First-principles data

crystal	space group	system	expt.	theory	remark	calculated band gap [eV]
MgAsP	I212121	1 + 1 superlattice	-	HSE06	-	1.76
Zr2NbVC2N2	Pmm2	1 + 1 superlattice	-	HSE06	-	0.00
Au1 O1	C2/m, monoclinic	-	-	PBEsol+D3	doubtful: the gap is so narrow that the bands may be crossed or inverted	0.03
Cd1 Zr3	Pm-3n, cubic	-	-	HSE12	-	0.00
Cu2 In1 Ni2 Sb1	Imm2, orthorhombic	1 + 1 superlattice	-	PBEsol+DMFT	-	0.00
Cs1 Sc1 Te2	R-3m, rhombohedral	-	-	LDA	-	0.73
lime (calcium oxide)	-	-	band gap 7.0 eV (NaCl type, approximate value)	PBE0	-	6.04
BaSrCd2Bi2H2	P21/m	2 + 2 superlattice	-	PBEsol	-	0.00
LaV2Si2C	P4/mmm	-	-	TPSS	-	0.00
H2 S2 Sr1	-	2D form, two layers, turned 180°, H over S	-	HSE06+D3	-	4.87
C2 Nb1 V1	Pmmm, orthorhombic	3 + 3 superlattice	-	HSE06	-	0.00
Co1 Fe1 Ge1 Ru1	F-43m, cubic	1 + 1 superlattice	-	HISS	-	0.00
SrO (strontium oxide)	P6₃/mmc, hexagonal	-	SrO (NaCl type, Fm-3m): band gap 6.0 eV (approximate)	HSE06	-	4.54
Ba1 N2 Sn1	I-42d, tetragonal	-	-	HSE06	-	2.61
Ge2 Pt2 Se1 Te1	P2₁, monoclinic	4 + 4 superlattice	-	r2SCAN0	-	1.64
Al2 V1 Zn1	I-4m2, tetragonal	-	-	HSE06	-	0.00